1. Σ3 (110) twist grain boundary in fcc Rh: DFT (r2SCAN) (remark: this method missed its lab check) grain boundary energy 1.226 J m-2, areal excess volume 0.32 Å
2. Σ51 (551)[1-10] symmetric tilt grain boundary in rock-salt HfN: DFT (PBEsol) (remark: not checked against measurements; a lower structure may exist) grain boundary energy 2.105 J m-2
3. sigma-3 asymmetric tilt grain boundary (7 7 -11)/(-5 -5 13) with tilt axis [1-10] in fcc Cu: DFT (r2SCAN) (remark: this method missed its lab check; a lower structure may exist) grain boundary energy 0.653 J m-2, areal excess volume 0.13 Å
4. Σ57 (227)[1-10] symmetric tilt grain boundary in fcc Ir: RPBE (remark: the same calculation in r2SCAN missed its lab check) grain boundary energy 1.284 J m-2
5. Σ43 (335)[1-10] symmetric tilt grain boundary in fcc Al: DFT (PBEsol) (remark: the same calculation in r2SCAN missed its lab check) grain boundary energy 0.465 J m-2
6. bcc W Σ3[1-10](55-4)/(-1-18) ATGB: DFT (r2SCAN) (remark: this method missed its lab check) grain boundary energy 1.548 J m-2, volume expansion per unit grain boundary area 0.16 Å
7. Σ29 (423)[11-2] symmetric tilt grain boundary in CsCl-type NiAl: DFT (PBEsol) (remark: not checked against measurements) grain boundary energy 1.160 J m-2
8. the Σ29 (520)[001] symmetric tilt grain boundary in rock-salt TiN: DFT (PBEsol) (remark: not checked against measurements) grain boundary energy 2.111 J m-2
9. the Σ5 (11 7 0)/(13 1 0)[001] asymmetric tilt grain boundary in bcc Mo: DFT (r2SCAN) (remark: this method missed its lab check) grain boundary energy 2.088 J m-2, areal excess volume 0.25 Å
10. (11-27) twin in WC-type TaN: DFT (r2SCAN) (remark: not checked against measurements) grain boundary energy 2.825 J m-2, volume expansion per unit grain boundary area 0.38 Å
11. Σ3 asymmetric tilt grain boundary with (11-1) and (-1-15) boundary planes about the [1-10] axis in CsCl-type RhAl: DFT (r2SCAN) (remark: not checked against measurements) grain boundary energy 1.061 J m-2, areal excess volume 0.32 Å
12. the asymmetric 10.9° tilt grain boundary about [0001], (1 -2 1 0)/(1 -3 2 0) in hcp Ru: DFT (PBEsol) (remark: not checked against measurements; a lower structure may exist) grain boundary energy 1.63 J m-2
13. the asymmetric 46.8° grain boundary (1 -12 8)/(14 -3 2) (Σ19) in L12 Al3Sc: DFT (PBEsol) (remark: not checked against measurements) grain boundary energy 1 J m-2